Computed values

formula, system, method, remark, "E_rem, lowest value among the sites found, any ligands sourced from the surface [eV]"
"Si0.5Ge0.5(100), with OH on each dimer's Si and H on its Ge, on alternate sides of the row, after replacing 3.3 OH per nm² by Cl", "removal of one surface atom as GeCl4(g), 1.23 nm² cell", HSE06//r2SCAN+rVV10, not checked against measurements; an upper bound; one random arrangement of the alloy, 7.74
"H-passivated Si(110) slab, one H per top Si atom, with 0.8 HCl per square nanometre adsorbed on it", "removal of one surface atom as SiCl(g), 1.25 nm² cell", RPBE//r2SCAN+rVV10, "not checked against measurements; a rebuilt layer, which a real surface needn't reach; an upper bound", 4.50
originally bare AlN(10-10) in which 4.3 N per nm² were replaced by 3 Br apiece, "removal of one surface atom as AlBr3(g), 0.93 nm² cell", HSE06//r2SCAN+rVV10, "not checked against measurements; a rebuilt layer, which a real surface needn't reach; an upper bound", 0.08
"4H-SiC(0001), with one H on each top Si atom, after replacing 9.2 H per nm² by F", "removal of one surface atom as SiF(g), 0.98 nm² cell", RPBE//r2SCAN+rVV10, "not checked against measurements; a rebuilt layer, which a real surface needn't reach; an upper bound; on the hexagonally stacked one of this polytype's two terraces", 8.38
initially unpassivated copper (100) surface with bromine adsorbed to an areal density of 7.9 atoms/nm², "removal of one surface atom as CuBr(g), 1.01 nm² cell", r2SCAN+rVV10, not checked against measurements; an upper bound, 3.88
initially unpassivated aluminum (100) surface with fluorine adsorbed to an areal density of 6.3 atoms/nm², "removal of one surface atom as AlF3(g), 1.27 nm² cell", r2SCAN+rVV10, "not checked against measurements; a rebuilt layer, which a real surface needn't reach; an upper bound", 2.36
"hydroxylated wz-ZnO(0001) with a bridging OH density of 5.6 nm⁻², after HCl adsorption to 5.5 nm⁻²", "removal of one surface atom as ZnCl2(g), 1.08 nm² cell", RPBE//r2SCAN+rVV10, "not checked against measurements; a rebuilt layer, which a real surface needn't reach; an upper bound; the polar slab has an unscreened field", 1.57
OH-terminated a-Al2O3 with 5.4 HCl/nm² adsorbed (rearranged structure), "removal of one surface atom as H2O(g), 1.11 nm² cell", RPBE//r2SCAN+rVV10, "not checked against measurements; a rebuilt layer, which a real surface needn't reach; an upper bound; one patch of a glass that a learned potential made", 0.50
"H-covered diamond(100) at 7.9 H atoms/nm², starting from the clean (2×1) symmetric-dimer surface", "removal of one surface atom as CH4(g), 1.01 nm² cell", HSE06//r2SCAN+rVV10, not checked against measurements; an upper bound; r2SCAN+rVV10's magnetism here may be an artefact, 9.90
"initially bare Mo(100), after adsorbing 30.3 F per nm²", "removal of one surface atom as MoF2(g), 0.79 nm² cell", r2SCAN+rVV10, "not checked against measurements; a rebuilt layer, which a real surface needn't reach; an upper bound; its electronic state is in doubt; r2SCAN+rVV10's magnetism here may be an artefact", 4.81
"initially bare InP(110), after adsorbing 4.1 F per nm²", "removal of one surface atom as PF3(g), 1.47 nm² cell", rev-vdW-DF2//r2SCAN+rVV10, "not checked against measurements; a rebuilt layer, which a real surface needn't reach; an upper bound", 0.39
"HCl-dosed m-ZrO2(-111), initially clean, at an uptake of 6.8 HCl nm⁻²", "removal of one surface atom as H2O(g), 1.33 nm² cell", r2SCAN+rVV10, "not checked against measurements; a rebuilt layer, which a real surface needn't reach; an upper bound", 1.33
"initially bare TiN(100), after adsorbing 5.6 Br per nm²", "removal of one surface atom as TiBr(g), 0.71 nm² cell", r2SCAN+rVV10, not checked against measurements; an upper bound, 7.68
"rearranged form of amorphous SiO2 with free OH, after adsorbing 2.8 HF per nm²", "removal of one surface atom as H2O(g), 1.45 nm² cell", RPBE//r2SCAN+rVV10, "not checked against measurements; a rebuilt layer, which a real surface needn't reach; an upper bound; one patch of a glass that a learned potential made", 0.21
"rearranged, otherwise clean β-Ga2O3(010) slab with HBr adsorbed at an areal density of 5.1 nm⁻²", "removal of one surface atom as H2O(g), 1.37 nm² cell", RPBE//r2SCAN+rVV10, "not checked against measurements; a rebuilt layer, which a real surface needn't reach; an upper bound", 1.19
initially unpassivated nickel (111) surface with hydrogen adsorbed to an areal density of 1.6 atoms/nm², "removal of one surface atom as Ni(g), 0.62 nm² cell", rev-vdW-DF2//r2SCAN+rVV10, not checked against measurements; an upper bound; its electronic state is in doubt, 6.05